YRh on c-BN(001); r2SCAN with HSE06 band edges (remark: this method failed its lab check); Φ_Bn: 3.40 eV; Φ_Bp: 2.38 eV
MgS0.5Se0.5/Hg0.375Zn0.0625Mg0.5625Se on InP(001); HSE06 + SOC; conduction-band offset (Hg0.375Zn0.0625Mg0.5625Se minus MgS0.5Se0.5): -1.248 eV; valence-band offset (MgS0.5Se0.5 minus Hg0.375Zn0.0625Mg0.5625Se): -0.879 eV; theoretical band gap E_g of MgS0.5Se0.5: 3.788 eV; theoretical band gap E_g of Hg0.375Zn0.0625Mg0.5625Se: 1.662 eV
hexagonal TaS2(0001)/monoclinic Cu6Sn5(110) interface; r2SCAN+rVV10; ideal work of separation (W_sep): 1.10 J m⁻²; minimum atom–atom distance between film and substrate: 2.18 Å; Φ(TaS2) − Φ(Cu6Sn5): 1.72 eV
monoclinic Nb6C5(110)/orthorhombic Ba2ZnBi2(011) interface; r2SCAN+rVV10 (remark: this method failed a lab check: work of separation); ideal work of separation (W_sep): 1.84 J m⁻²